{"formula": "Fe2Rh8Zn2SnPb3", "sg": "I4/mmm", "case": "-0.8% uniaxial strain along [001]", "xc": "r²SCAN", "net magnetization [μB/atom]": 0.5}
{"formula": "V2B", "sg": "I4/mcm", "case": "at 10 GPa", "xc": "HSE06", "computed energy gap [eV]": 0.0}
{"formula": "Rb4Mg2SnSi", "sg": "Amm2", "xc": "HSE06", "computed energy gap [eV]": 0.4}
{"formula": "EuCu2Si2", "sg": "I4/mmm", "xc": "rMS-RPBEl", "net magnetization [μB/atom]": 1.3}